formula	space group	system	method	remark	result
transition state in the aqueous oxidation of the Si-Si bond of SiH2(SiH3)-SiH3 (a cluster model of silicon) by H2SO5	-	3 further explicit waters, etchant at 1 mol/L, its parts already together, one-step oxidation; at this point: 2 Si-O bonds form, Si-Si breaks, O-O breaks and 2 H transfers	B3LYP-D4/C-PCM	-	angle between the incoming and leaving groups at the reaction center 43 degrees
rocksalt MgO with 4 Y_Mg and 2 V_Mg per 16 f.u.	-	most stable configuration found, fully relaxed, C2 symmetry, pseudocubic a ≤ b ≤ c, clamped single-domain values at 0 K	DFT (LDA)	not checked against measurements; r2SCAN+rVV10 misses the rise in permittivity seen in real (Be,Mg)O films	c-axis relative permittivity between −1 and +1 MV/cm 27.2; P$_{ind}$ (1 MV/cm, c axis, stiffer polarity) 2.31 μC/cm2; electrostatic energy density stored under a c-axis field of 1 MV/cm in the stiffer sense 1.15 J/cm³; ΔP$_c$ at 1 MV/cm (E ∥ c, softer sense) 2.33 μC/cm2; energy stored per unit volume at 1 MV/cm with the field along c in the more easily polarised sense 1.16 J/cm³
single Co adatom on the Ni(100) surface	-	-	r2SCAN+rVV10	this method missed its lab check on barriers	adatom migration barrier for hopping in the most favorable direction 0.741 eV; exchange diffusion barrier with a surface atom 1.212 eV
XeF2 adsorbed on amorphous HfO2 with 6.7 F per nm²	-	coverage 0.84 per nm², intact	r2SCAN+rVV10	not checked against measurements; one small patch, and a learned potential made the glass; the surface is metastable, as it has a lower form; at best metastable, as a reacted form is lower in r2SCAN+rVV10	E$_{ads}$ (negative for stable adsorption) -1.12 eV
Mo(N(CH$_3$)$_2$)4 on Mo(321) with 5.4 Al atoms per nm² preadsorbed	-	simulation cell of 1.67 nm² in the surface plane	RPBE//rev-vdW-DF2	the same calculation in rev-vdW-DF2 missed its lab check on clean surfaces	adsorption energy (negative values indicate binding) 0.38 eV
surface reaction Al(CH$_3$)$_2$Cl(ads) → Al(CH$_3$)$_2$(ads) + Cl(ads) on Al/Ni-terminated NiAl(110) with 22.4 Ni adatoms per nm²	-	simulation cell of 0.94 nm² in the surface plane	harmonic transition-state theory on r2SCAN+rVV10//rev-vdW-DF2	the same calculation in rev-vdW-DF2 missed its lab check on clean surfaces' barriers; the surface itself rearranges; may include the slab's own magnetism; the program warned about an electronic state; the layer rearranges into a higher form than its reference, and a lower one may exist	log10 k$_{fwd}$ (s⁻¹) at 200 °C 9.3; log10 k$_{fwd}$ (s⁻¹) at 300 °C 10.0; log10 k$_{fwd}$ (s⁻¹) at 400 °C 10.5
Al$_3$Pd$_2$	P$\bar{3}$m1, trigonal	O at a vacancy of Pd near Pd on Al's site, substituting one 2d Al atom	DFT (r2SCAN)	-	relaxation volume V$_{rel}$ calculated with a supercell of 180 lattice sites -6.1 Å^3; shortest defect–Al distance 1.89 Å; Bader charge of the O defect atom -1.86 e
fluorinated anatase TiO2(101), with 5.2 terminal F and 5.2 bridging F per nm², after adsorbing 0.9 HF per nm²	-	reaction HF(g) → HF(surface, split or whole), 1.16 nm² cell	rev-vdW-DF2//r2SCAN+rVV10	not checked against measurements	mean ΔE$_{rxn}$ from zero up to this coverage -0.15 eV
reaction Ru(C6H6)(tmm)* → Ru(tmm)* + C6H6* on Ru(0001) precovered with 3.1 tmm per nm²	-	1.59 nm² cell, tmm: trimethylenemethane	RPBE//rev-vdW-DF2	no saddle, and the path may rise further	E$_{max}$(proposed path) − E(gas-phase reactant) 6.47 eV
wurtzite GaN	-	interstitial Au, charge +2, spin 1/2, about Cs symmetry, nucleus: Ga with 4 N at 1.90 to 2.01 Å and 1 Ga at 2.73 Å, 5.69 Å from the atom with the most spin	PBEsol on HSE06 geometries	the sign means little, as η is near 1	⁶⁹Ga quadrupole coupling constant -30.0 MHz
Cl at the Cu(111)/α-Al$_2$O$_3$(0001) coincidence interface with O-terminated α-Al$_2$O$_3$	-	solute coverage 1 atom per 0.72 nm², 13:4 coincidence cell, 13.9° rotation, Al$_2$O$_3$ strained -4.2% and -4.2%	DFT (r2SCAN)	not checked against measurements; an idealized interface, with no sites tried inside the Al2O3; the host has moments that may be an artifact; the conductor would break within itself first; the fracture surfaces are metastable; the bare oxygen-rich face may have a lower form	free-surface segregation energy of a solute from a substitutional site in bulk Cu to the Cu fracture surface (negative if bound) -4.12 eV
monoclinic Ga$_2$O$_3$	-	defect pair of Fe substituting for Ga and interstitial H, charge 0, spin 2, on the Ga site with 6 O at a mean 2.00 Å, about C1 symmetry, nucleus: O with 1 H at 0.99 Å, 2 Ga at 1.90 to 2.07 Å and 1 Fe at 2.30 Å, 2.3 Å from the atom with the most spin	r2SCAN on HSE06 geometries	in a test radical the isotropic part was over 25% off the all-electron value	Fermi contact hyperfine coupling a$_{iso}$ of ¹⁷O -11.9 MHz; axial component of the ¹⁷O hyperfine tensor, (A∥ − A$_{iso}$)/2 -1.52 MHz
a 3-atom In cluster on bare Si(100), with buckled dimers (p(2×2))	-	unreacted with the surface	DFT (PBEsol)	the same calculation in r2SCAN+rVV10 missed its lab check	total energy difference, heaped or upright configuration minus flat-lying configuration 1.65 eV
OH-terminated amorphous Al$_2$O$_3$ (7.2 OH nm⁻²)	-	band of the O-H stretch of hydrogen-bonded OH bonded to two Al (the higher in wavenumber of 2 such; one mode per cell) at the reacting site before the step O-H* + HfCl4 → O-HfCl3* + HCl, lateral cell size 1.1 nm²	DFT (PBEsol)	not checked against measurements; one small patch, and a learned potential made the glass; other bonds also changed, which the equation doesn't show	per-cell infrared absorption intensity for light polarized normal to the surface 91 km/mol
interstitial P in amorphous Ta$_{40}$W$_{35}$Si$_{25}$	-	initial guess: largest voids, structure relaxed, mean across sites	DFT (r2SCAN)	this method missed its lab check; a learned potential made the glass; the glass settled further at some sites; single hops understate the barrier to diffusion	min E$_m$ (single hop) 1.22 eV; dissolution energy at the saddle point of the lowest-barrier hop, relative to bulk P 0.60 eV
the aqueous cleavage of the Ta-O bond of TaO(OH)2-OTaO(OH)2 (a cluster model of Ta2O5) by H3PO4	-	6 further explicit waters, etchant at 1 mol/L, a path on which the metal first binds the new group	ωB97M-V/SMD//B3LYP-D4	this method missed its lab check; in ωB97M-V/SMD it lies below a neighboring minimum, so is no barrier from that side; includes the metal's uptake of water; the metal may hold too few waters; forms with a further bridge, which can be much lower, were left out	ΔG of TS2 vs. separated reactants (H transfer, 25 °C) -117.1 kJ mol⁻¹; TS3 free energy referenced to the free reactants (H transfer, 25 °C) -92.4 kJ mol⁻¹
isolated slab with 6 metal-atom layers built from bulk P42/nmc Hf$_{0.5}$Zr$_{0.5}$O$_2$ in the (101) orientation	-	indexed on a 3.6 × 3.6 × 5.2 Å cell, Hf and Zr in alternate planes, with 2 H2O taken up on each face, doped with 1 La for Hf and 1 interstitial H per 45 Å² cell, dopants in the second cation layer at the face with the higher vacuum level before doping	r2SCAN on r2SCAN+rVV10 geometries	not checked against measurements	solution energy E$_{sol}$ referenced to h-La$_2$O$_3$, H$_2$O and m-HfO$_2$ -0.603 eV per La
aqueous Si-O hydrolysis of low-k OSG (cluster model Si(CH$_3$)$_3$-OH)	-	+3 explicit H2O, pure H2O, direct, no adduct	PBE0-D3(BJ)/SMD//B3LYP-D4	this method missed its lab check; the change with temperature is unreliable	log₁₀(k$_{TST}$/s⁻¹) per bond (pure H₂O, 80 °C) -11.3; log₁₀(k$_{TST}$/s⁻¹) per bond (pure H₂O, 160 °C) -8.4
the gas-phase dissociative ionization e⁻ + Al(CH2SiMe3)Cl2 → AlCl2⁺ + CH2SiMe3 + 2 e⁻	-	-	CCSD(T)//ωB97X-D3(BJ)	not checked against measurements	thermochemical onset at 0 K 11.49 eV
Ti(OH)$_3$–OTi(OH)$_3$ + H$_3$O⁺(aq) (Ti–O acid hydrolysis, TiO$_2$ cluster model)	-	+1 explicit H2O, [etchant] = 1 M, hydrolytic route	PBE0-D3(BJ)/SMD//B3LYP-D4	this method missed its lab check; the change with temperature is unreliable; the metal has fewer neighbors than in many solids, so may react far more easily than its film; the metal may hold too few waters; with so few waters the barrier may be far off; ωB97M-V's barriers on metals are below measured ones; forms with a further bridge, which can be much lower, were left out	log10 of the reaction rate per bond in 1/s from the Eyring equation at 80 °C with 1 M etchant 5.1; log10 of the reaction rate per bond in 1/s from the Eyring equation at 160 °C with 1 M etchant 5.7
Au_5 on F-terminated TiN(111), F filling every site of the next N layer	-	most favorable stacked or standing-up configuration	r2SCAN+rVV10	the heaped form may be barely stable, or a saddle; an idealized termination	shortest intracluster Au–Au distance 2.57 Å; closest contact with a surface F atom 2.72 Å; Bader charge transfer from the cluster to the support (positive when the cluster loses electrons) -0.07 e; total Hirshfeld spin moment of the cluster 0.7 μ_B; adhesion energy of the cluster to the support, without cluster relaxation energy (positive = attractive) 0.57 eV
bare Ti(0001)	-	ordered monolayer of the phosphonic acid C18H39O3P (R-PO(OH)2 → RPO3H* + ½ H2, R = octadecyl), 3.85 molecules per nm², 2 per cell	BEEF-vdW on rev-vdW-DF2 geometries	this kind of calculation missed its lab check; r2SCAN+rVV10's magnetism here may be an artefact; such changes were mostly too negative; a packing that reacted further is lower, so the layer may not last; without spin, though the layer may be magnetic	work function change upon coating -2.15 eV
otherwise pristine AlN(10$\bar{1}$0) surface	-	reaction B(C2H5)3(g) + NH2* → NH(B(C2H5)2)* + C2H6(g) (exchange with a surface group; the two bonds swap partners) at a surface Al atom, a neighbouring N is H-terminated, 1.23 nm² supercell	r2SCAN+rVV10	its k-points omit Γ, so the gap may be too wide	E$_{LUMO}$ of the reacted slab vs. vacuum (any gas-phase product removed) -2.28 eV
gaseous Ni(OH)(dmamp)	-	name: (1-dimethylamino-2-methyl-2-propoxo)(hydroxo)nickel	r2SCAN-D4//ωB97X-D3(BJ)	not checked against measurements	IE_v 7.71 eV; adiabatic ionization energy (AIE) 7.30 eV; E(neutral) − E(anion) with both at the neutral equilibrium geometry 0.23 eV; AEA 0.47 eV; negative-ion vertical detachment energy 1.00 eV
reaction SiH3N(CH3)2* → N(CH3)2* + SiH3* on Si-terminated PtSi(011) (axes b < a < c) precovered with 5.1 F per nm²	-	simulation cell of 1.58 nm² in the surface plane	rev-vdW-DF2	the surface itself rearranges; the layer rearranges into a higher form than its reference, and a lower one may exist	N-Si bond length in the transition state (breaking bond) 2.19 Å; modulus of the imaginary harmonic frequency of the transition structure on a rigid slab 179 1/cm; net Bader charge of the adsorbate at the transition state -0.12 e; zero-point energy correction to the forward activation energy 0.03 eV
WOF$_4$ + Ga(CH$_3$)$_3$ → WO(CH$_3$)F$_3$ + Ga(CH$_3$)$_2$F (gas-phase ligand exchange)	-	-	r2SCAN-D4//ωB97X-D3(BJ)	not checked against measurements	enthalpy change from reactants to products at 298 K 11.1 kJ mol⁻¹
β-Si3N4	P63/m	Li on Si's site, charge -3	PBEsol (partly with r2SCAN force constants) + T-matrix	not checked against measurements; the defect's scattering is probably a little low; a charged defect's resonance can depend on the cell's size; this method makes the pure crystal's conductivity far too high	f$_{res}$,min from the phonon scattering phase shifts, sharp or broad resonance 5.1 THz
polar orthorhombic (Pca21) HfO2 with Y on 6.25% of the cation sites and W on 3.12% of the cation sites	-	stress-free, one quasi-random Hf29Y2WO64 cell, single domain, axis 1 the long one and 3 along the polarization as counted from fluorite	DFT (LDA)	not checked against measurements	piezoelectric constant e$_{33}$ -1.50 C/m²; piezoelectric constant e$_{31}$ -1.36 C/m²; piezoelectric constant e$_{32}$ -1.38 C/m²; piezoelectric constant e$_{15}$ -0.15 C/m²; piezoelectric constant e$_{24}$ 0.73 C/m²
(2×1)-reconstructed Si$_{0.5}$Ge$_{0.5}$(100) surface with each dimer atom capped by a single Cl	-	band of the Si-Cl stretch of Cl bonded to Si (4 modes per cell), lateral cell size 1.2 nm²	DFT (PBEsol)	one random arrangement of the alloy	average length of the stretching bonds 2.050 Å
reaction SiH3CH3* → CH3* + SiH3* on Co/Si-terminated CoSi(100) precovered with 6.8 CH3 per nm²	-	simulation cell of 1.17 nm² in the surface plane	harmonic transition-state theory on r2SCAN+rVV10//rev-vdW-DF2	the same calculation in rev-vdW-DF2 missed its lab check on clean surfaces' barriers; the layer rearranges into a higher form than its reference, and a lower one may exist; the slab's lower magnetic state isn't used	log10 k$_{fwd}$ (s⁻¹) at 200 °C -3.6; log10 k$_{fwd}$ (s⁻¹) at 300 °C -0.7; log10 k$_{fwd}$ (s⁻¹) at 400 °C 1.3; 300 °C reverse rate constant per site at unit coverages, log10(k/s⁻¹) 4.9; log10(reaction probability per collision from the gas) at 300 °C, site blocking by the layer ignored -13.5
aqueous WO$_2$(OH)-OWO$_2$OH + H$_3$PO$_4$ reaction (W–O cleavage, WO$_3$ cluster model)	-	2 addl. explicit H2O, 1 M etchant, alt. path (not lowest found), ligand association at the metal first	LC-ωPBE-D3(BJ)/SMD//B3LYP-D4	this method missed its lab check; rough, as a constrained structure stands in for a saddle; the metal has fewer neighbors than in many solids, so may react far more easily than its film; the metal may hold too few waters; ωB97M-V's barriers on metals are below measured ones; forms with a further bridge, which can be much lower, were left out	overall free-energy barrier ΔG‡ (25 °C, largest climb from the reactants or any earlier minimum) 42.2 kJ mol⁻¹
borosilicate glass with an atomic ratio B:Si = 4:15 (modeled as Si$_{30}$B$_8$O$_{72}$)	-	reaction Si-O + H2 → Si-H + H-O of one molecule with one Si-O bond, attack at the Si of one SiO4 unit, 1.63 Å bond taken as typical, leaving O shared by 2 Si with a bridging angle of 124°	PBE0-D3(BJ) on r2SCAN+rVV10 geometries	the same calculation in r2SCAN+rVV10 missed its lab check on reaction energies; the glass is a bond-switching model	ΔE$_{rxn}$ (vs. free molecule + empty glass, negative = favourable) 1.26 eV